Calculated properties

Q: What does HSE06 give for Be on Ga's site next to Ti on Ga's site in beta-Ga2O3 in C2/m (charge +1, spin 1/2, on the Ga site with 4 O at a mean 1.84 Å and the Ga site with 6 O at a mean 2.00 Å, about Cs symmetry, nucleus: Ga with 4 O at 1.82 to 1.86 Å, 3.24 Å from the atom with the most spin) (remark: the isotropic part lacks core polarization)?
A: The A_iso(⁶⁹Ga) is -2.15 MHz and the axial hyperfine coupling constant b of ⁶⁹Ga (with A∥ = a + 2b) is 0.48 MHz.

Task: estimate the HSE06 result for Cd on Ga's site next to Sc on Ga's site in wurtzite GaN in P63mc (charge 0, spin 1/2, about Cs symmetry, nucleus: Ga with 4 N at 1.93 to 1.95 Å, 1.95 Å from the atom with the most spin) (remark: the isotropic part lacks core polarization).
Answer: A_iso(⁶⁹Ga) -85.8 MHz and axial hyperfine coupling constant b of ⁶⁹Ga (with A∥ = a + 2b) 0.97 MHz